{"formula": "the reaction ScCp2Cl* → ScCp2* + Cl* on Al/Sc-terminated Al3Sc(111) precovered with 10.3 Sc per nm²", "case": "2.03 nm² cell", "xc": "optB88-vdW//rev-vdW-DF2", "remark": "the same calculation in rev-vdW-DF2 missed its lab check on clean surfaces' barriers; the program warned about an electronic state; it binds differently on the clean surface", "energy of the transition state less that on the clean surface, both relative to the gas [eV]": -2.05}
{"formula": "substitutional Al on the Si site at the Σ3 (112)[1-10] symmetric tilt grain boundary in CoSi2 (fluorite structure)", "case": "Si substitutional site, 1.3 Å off the boundary plane, 1 solute/1.04 nm²", "xc": "r²SCAN", "remark": "not checked against measurements", "segregation energy from a substitutional site in bulk CoSi2 (negative if bound) [eV]": -0.58}
{"formula": "(CH3)2NNH2(ads) → N(CH3)2(ads) + NH2(ads) on Cp-precovered Ru(0001) (1.9 (Cp) per nm²)", "case": "A = 1.59 nm²", "xc": "harmonic transition-state theory on r2SCAN+rVV10//rev-vdW-DF2", "remark": "the same calculation in rev-vdW-DF2 missed its lab check on clean surfaces' barriers; may be too fast, as any rise to the separated fragments isn't counted", "log10 of the forward rate constant in s⁻¹ (200 °C)": 8.5, "log10 of the forward rate constant in s⁻¹ (300 °C)": 9.3, "log10 of the forward rate constant in s⁻¹ (400 °C)": 9.9}
{"formula": "In-Zn-O in the amorphous phase (In:Zn at. ratio 1:5)", "case": "O atom (bonded to 1 In and 3 Zn at 1.96 to 2.25 Å), non-defective cell, melt-quench realization 4", "xc": "r²SCAN", "remark": "such values missed their lab check; a learned potential made the glass", "quadrupole coupling C_Q of ¹⁷O [MHz]": -1.81, "field-gradient asymmetry η": 0.12}
{"formula": "clean β-Si3N4(0001) surface", "case": "C atom (in C2F2; bonded to F and C, and to N of the surface) of reacted hexafluorobutadiene (split into C2F3 (on N and Si), C2F2 (on N and Si) and F (on Si)), adsorption density 0.67 nm⁻²", "xc": "PBEsol ΔSCF on r2SCAN+rVV10 geometries", "remark": "not checked against measurements; the surface is metastable, as it has a lower form; other products may be lower", "core-level C 1s binding-energy shift (relative to C bonded to 2 F and C in gaseous C4F6) [eV]": -2.82}
{"formula": "clean Nb(110) surface after uptake of 13.0 Br atoms/nm²", "case": "reaction Br(g) → Br(surface), cell area 0.92 nm²", "xc": "r2SCAN+rVV10", "remark": "this method missed its lab check; a rebuilt layer, which a real surface needn't reach", "mean reaction energy (from zero up to this coverage) [eV]": -3.62}
{"formula": "cubic BAs", "sg": "F-43m", "case": "Ti on B's site, charge -1, 2 unpaired electrons, Ti relaxed off the site, like an interstitial beside a vacancy", "xc": "PBEsol", "remark": "from a small supercell, whose images affect the defect strongly", "distance from Ti to B (the 3 nearest B among the neighbors of Ti and of its starting site) [Å]": 2.17, "distance from Ti to As (the 3 nearest As among the neighbors of Ti and of its starting site) [Å]": 2.41, "distance from Ti to As (the 4th to 6th nearest As among the neighbors of Ti and of its starting site) [Å]": 2.57, "distance from Ti to As (the 7th nearest As among the neighbors of Ti and of its starting site) [Å]": 3.96}
{"formula": "Nb4N3", "sg": "I4/mmm", "case": "In diffusion via vacancies, at a Nb lattice site with a paired Nb vacancy, rich limits bounded by the pure elements or by spontaneously forming vacancies, no competing compounds included", "xc": "PBEsol on r2SCAN geometries", "remark": "the same calculation in r2SCAN missed its lab check; diffusion in real samples may be far faster", "activation energy of diffusion with equilibrium vacancies (Nb-rich) [eV]": 5.41, "activation energy of diffusion with equilibrium vacancies (N-rich) [eV]": 3.37}
{"formula": "gas-phase protolysis Ir(acac)(CO)2 + CH3CH(CH3)OH → Ir(CH3CH(CH3)O)(CO)2 + Hacac", "case": "Hacac: acetylacetone (enol), acac: acetylacetonate", "xc": "collision-limit rate theory on PBE0-D3(BJ)//ωB97X-D3(BJ)", "remark": "the same calculation in ωB97M-V missed its lab check on rates; no saddle was found, and the real rate may be far lower", "log10 of an upper bound on the rate constant in cm³ molecule⁻¹ s⁻¹ (100 °C, high-pressure limit)": -26.3, "log10 of an upper bound on the rate constant in cm³ molecule⁻¹ s⁻¹ (200 °C, high-pressure limit)": -22.4, "log10 of an upper bound on the rate constant in cm³ molecule⁻¹ s⁻¹ (300 °C, high-pressure limit)": -19.9, "log10 of an upper bound on the rate constant in cm³ molecule⁻¹ s⁻¹ (400 °C, high-pressure limit)": -18.1}
{"formula": "amorphous In-Ga oxide (In:Ga = 1:2)", "case": "Ga atom (bonded to 4 O; 3.14 Å from the defect) at an O vacancy holding one H (charge +1; as H on metal; the missing O was bonded to 2 In and 1 Ga; nearest metals Ga at 1.9 Å, In at 2.7 Å, Ga at 3.0 Å, Ga at 3.2 Å and In at 3.2 Å)", "xc": "LAK on r2SCAN geometries", "remark": "such values missed their lab check; a learned potential made the glass; the sign means little, as η is near 1", "quadrupole coupling C_Q of ⁷¹Ga [MHz]": -13.4}
{"formula": "a-InGaZnO (In:Ga:Zn = 1:3:2)", "case": "O atom (bonded to 2 Ga and 2 Zn; 2.53 Å from the defect) at an O vacancy with one H 2.6 Å away (charge -1; as H on metal; the missing O was bonded to 1 Ga and 3 Zn; the metals nearest to the vacant site are Ga at 1.5 Å, Zn at 1.7 Å, Zn at 1.8 Å, Zn at 3.0 Å and Ga at 3.3 Å)", "xc": "r²SCAN", "remark": "not checked against measurements; a learned potential made the glass; metals trap two of the electrons, and in HSE06 such forms are almost never as stable as charge +1; without the cell's charged background, about 0.2 eV higher per unit of positive charge; with the core hole its sign may differ", "initial-state O 1s binding-energy shift (relative to its element's mean in the defect-free film) [eV]": 0.53, "initial-state O 1s binding-energy shift (relative to the same atom without the defect) [eV]": -0.45}
{"formula": "monoclinic HfO2", "sg": "P21/c", "case": "In on Hf's site next to Ti on Hf's site, charge 0, spin 1/2, about C1 symmetry", "xc": "DD-PBE0 on HSE06 geometries", "remark": "a lower, rearranged state exists", "net spin on all the Hf atoms [electrons]": -0.01, "net spin on all the In atoms [electrons]": 0.00, "net spin on all the O atoms [electrons]": 1.05, "net spin on all the Ti atoms [electrons]": -0.03}
{"formula": "TiN", "sg": "Fm-3m", "case": "La substituting for Ti", "xc": "r²SCAN", "remark": "not checked against measurements", "solution energy (against bulk La and bulk Ti) [eV]": 5.00}
{"formula": "the reaction CH3C(O)O* + O* → CH2C(O)O* + OH* on Ir(100)", "xc": "harmonic transition-state theory on rev-vdW-DF2", "remark": "this method missed its lab check on barriers; the barrier may be too low, as DFT didn't follow the whole path; a lower minimum lies just before the saddle", "log10 of the forward rate constant in s⁻¹ (200 °C, per site at unit coverages)": 0.1, "log10 of the forward rate constant in s⁻¹ (300 °C, per site at unit coverages)": 2.0, "log10 of the forward rate constant in s⁻¹ (400 °C, per site at unit coverages)": 3.5}
{"formula": "a-InGaZnO (In:Ga:Zn = 1:3:6)", "case": "Ga atom (bonded to 5 O at 1.85 to 2.03 Å), non-defective cell, melt-quench realization 5", "xc": "r²SCAN", "remark": "such values missed their lab check; a learned potential made the glass", "quadrupole coupling C_Q of ⁷¹Ga [MHz]": 15.4, "field-gradient asymmetry η": 0.32}
{"formula": "glassy In2O3", "case": "O atom (bonded to 3 In; 3.75 Å from the defect) at an O vacancy (charge +2; the missing O was bonded to 3 In; nearest metals In at 2.2 Å, In at 2.4 Å, In at 2.6 Å, In at 3.0 Å and In at 3.4 Å)", "xc": "LAK on r2SCAN geometries", "remark": "such values missed their lab check; a learned potential made the glass", "quadrupole coupling C_Q of ¹⁷O [MHz]": 3.07}
{"formula": "NF3 at the θ-TaN(0001) surface, fully NH-terminated on the next N sites", "case": "coverage 1.12 per nm², reacted: split into NF (on Ta) and 2 × F (on Ta), 2 F-N bonds opened", "xc": "vdW-DF2", "remark": "not checked against measurements; an idealized termination; other products may be lower", "reactive adsorption energy from the gas (negative if exothermic) [eV]": -6.30}
{"formula": "CO⁺ + Pt(CO)2(NH3) + 2e⁻ fragmentation channel of gas-phase Pt(CO)3(NH3) under electron impact", "xc": "CCSD(T)//ωB97X-D3(BJ)", "remark": "not checked against measurements", "thermochemical threshold energy at 0 K [eV]": 14.60}
{"formula": "MoSi2", "sg": "I4/mmm", "case": "diffusion of interstitial Fe", "xc": "RPBE on r2SCAN geometries", "remark": "not checked against measurements", "migration barrier (within the (001) plane) [eV]": 2.50, "migration barrier (in all three dimensions) [eV]": 2.57}
{"formula": "bare Rh(111)", "case": "reaction WCl4* → WCl3* + Cl* (further dissociation; following WCl5 → WCl4* + Cl*; the grafted W is bonded to four Rh of the surface), 0.99 nm² cell", "xc": "rev-vdW-DF2//r2SCAN+rVV10", "remark": "not checked against measurements; its electronic state is in doubt; r2SCAN+rVV10's magnetism here may be an artefact", "reaction energy (to the product, at the best site found) [eV]": -0.19}
{"formula": "α-cristobalite SiO2(101) with 4.9 single silanols per nm²", "case": "band of the C-C stretch of CH bonded to two C and Hf (mixed with the bend of CH bonded to two C and Hf; the 2nd highest in wavenumber of 3 such; 6 modes per cell) at the reacting site after the step O-H* + Hf(MeCp)2Me(OMe) → O-Hf(MeCp)2Me* + MeOH, 1.6 nm² cell", "xc": "PBEsol", "remark": "not checked against measurements; the product may have lower forms", "infrared intensity (per cell, field normal to the surface) [km/mol]": 4.1}
{"formula": "Ga-Zn-O in the amorphous phase (Ga:Zn at. ratio 1:2)", "case": "O atom (of those within 4 Å) whose 1s level changes most at interstitial H (charge -1)", "xc": "LAK ΔSCF on r2SCAN geometries", "remark": "not checked against measurements; a learned potential made the glass; without the cell's charged background, about 0.2 eV higher per unit of positive charge; some sites include a lasting rearrangement of the glass; most sites probably have a lower form", "core-level O 1s binding-energy shift (relative to its element's mean in the defect-free film, mean over the 5 sites where it's bonded to 4 Zn) [eV]": -0.71}
{"formula": "a-InGaZnO (In:Ga:Zn = 10:1:1)", "case": "Ga atom (neighbours O at 1.82, 1.83, 1.84 and 1.90 Å; nearest metal In at 3.28 Å), non-defective cell, melt-quench realization 5", "xc": "r²SCAN", "remark": "not checked against measurements; a learned potential made the glass", "initial-state Ga 1s binding-energy shift (relative to its element's mean in the defect-free film) [eV]": -0.32}
{"formula": "thermal ALD of ScSi on Sc/Si-terminated ScSi(010) (axes c < a < b) from Sc(acac)3, then SiH2Cl2", "case": "doses: 10 Pa for 2 s then 100 Pa for 10 s, with 5 s purges, acac: acetylacetonate", "xc": "a mean-field microkinetic model on optB88-vdW//rev-vdW-DF2 (worse than guessing on published processes)", "remark": "this model missed its lab check; the model has no silicide that is richer in Si; the precursor already loosens a ligand as it lands; the model has no sink for the precursor's carbon, so any that stays limits growth; no growth of ScSi, with solid C favoured; that may be false, as this functional puts deposition too far uphill", "net Sc growth per cycle (300 °C) [atoms/nm²]": 0.00}
{"formula": "a free-standing (100) film of 6 cation layers cut from non-polar orthorhombic (Pbcn) Hf0.5Zr0.5O2", "case": "indexed on a 4.9 × 5.7 × 5.2 Å cell, Hf and Zr in alternate planes, with 2 H2O taken up on each face per 30 Å² cell", "xc": "r2SCAN+rVV10", "remark": "this method missed its lab check; the bare film is only metastable", "energy change from the bare film (per H2O taken up, negative if favorable) [eV]": -2.108}
{"formula": "gas-phase dissociation S(OtBu)2 → S(OtBu) + OtBu", "xc": "ωB97M-V//ωB97X-D3(BJ)", "remark": "not checked against measurements", "bond dissociation energy at 0 K [eV]": 2.80}
{"formula": "diamond cubic Si", "case": "S at a substitutional site paired with Te at a substitutional site, charge +1, spin 1/2, about Cs symmetry, nucleus: Si with 1 S at 2.29 Å and 3 Si at 2.33 to 2.36 Å, 3.97 Å from the atom with the most spin", "xc": "r2SCAN on HSE06 geometries", "remark": "probably depends on the cell's size; sensitive to the k-mesh", "net spin on the atom (in its Voronoi cell) [electrons]": 0.074}
{"formula": "SiH3CH3 on Cl-covered, Si-terminated TiSi2(111) (C54 phase, Cl coverage 10.3 nm⁻²)", "case": "A = 1.36 nm²", "xc": "rev-vdW-DF2", "remark": "this method missed its lab check on clean surfaces; the surface itself rearranges; the layer rearranges into a lower form than its reference; may include a further rebuilding of the surface", "adsorption energy (negative if bound) [eV]": -0.25}
{"formula": "Si2H6 adsorbed on Si-terminated PtSi(011) (axes b < a < c) precovered with 4.4 PF3 per nm²", "case": "1.58 nm² cell", "xc": "rev-vdW-DF2", "remark": "the layer rearranges into a lower form than its reference; the search may have missed a lower arrangement of the layer", "net Bader charge on the adsorbate [e]": 0.04, "work function change on adsorption [eV]": -0.03, "highest harmonic wavenumber of the adsorbate [cm-1]": 2175}
{"formula": "amorphous In-Zn oxide (In:Zn = 2:1)", "case": "O atom (bonded to 2 In and 1 Zn; 2.10 Å from the defect) at interstitial H (charge -1; as a hydroxyl; nearest metals Zn at 2.4 Å, Zn at 2.5 Å, Zn at 2.5 Å, Zn at 2.6 Å and In at 3.0 Å)", "xc": "LAK on r2SCAN geometries", "remark": "such values missed their lab check; a learned potential made the glass; it may ionize in a larger cell; metals trap two of the electrons, and in HSE06 such forms are almost never as stable as charge +1", "quadrupole coupling C_Q of ¹⁷O [MHz]": 3.94}
{"formula": "corundum (Al2O3)", "case": "Ca substituting for Al paired with Cu at an interstitial site, charge +1, spin 1/2, about C1 symmetry, nucleus: O with 4 Al at 1.93 to 2.10 Å and 1 Cu at 2.02 Å, 2.02 Å from the atom with the most spin", "xc": "HSE06", "net p spin on the atom (in its PAW sphere) [electrons]": 0.027}
{"formula": "gaseous SiH3(CH2Ph)", "case": "name: (benzyl)silane", "xc": "binary-encounter-Bethe (BEB) theory on G0W0 levels//ωB97X-D3(BJ)", "remark": "not checked against measurements", "total electron-impact ionization cross section at 70 eV [Å²]": 21.4, "total electron-impact ionization cross section at 100 eV [Å²]": 20.5, "total electron-impact ionization cross section at 200 eV [Å²]": 15.9, "total electron-impact ionization cross section at 500 eV [Å²]": 9.15, "total electron-impact ionization cross section at 1000 eV [Å²]": 5.50}